Computed values

HgCd3S4 [P-43m] by r²SCAN => ε_elec from r2SCAN 6.26
chalcopyrite MgSnAs2 by r²SCAN => ε_elec from r2SCAN 9.72
Mg3CdS4 [P-4m2] by r²SCAN => ε_elec from r2SCAN 4.13
AgZn2InTe4 [I-42m] by r²SCAN => ε_elec from r2SCAN 8.71
Ba2CdAs2 [Ibam] by r²SCAN => ε_elec from r2SCAN 8.96
Cu3VO4 [I-42m] by r²SCAN => ε_elec from r2SCAN 10.05
monoclinic Y2O3 by r²SCAN => ε_elec from r2SCAN 4.03 [experiment: Y2O3 (Ia-3): electronic permittivity = 3.64]
Ca3Al3N5 [P-1] by r²SCAN => ε_elec from r2SCAN 4.80
AgMgGaSe3 [Cm] by r²SCAN => ε_elec from r2SCAN 6.31
K2CuNbSe4 [Fddd] by r²SCAN => ε_elec from r2SCAN 4.83
NaInGeSe4 [I-4] by r²SCAN => ε_elec from r2SCAN 5.88
Ag2ZnGaF7 [Imma] by r²SCAN => ε_elec from r2SCAN 2.60
CaSn2F6 [P-1] by r²SCAN => ε_elec from r2SCAN 3.08
Cu2Al2Te3Se [C2] by r²SCAN => ε_elec from r2SCAN 8.25
Ba2LaBiO6 [C2/m] by r²SCAN => ε_elec from r2SCAN 4.45
Bi6TeO12 [R-3] by r²SCAN => ε_elec from r2SCAN 5.48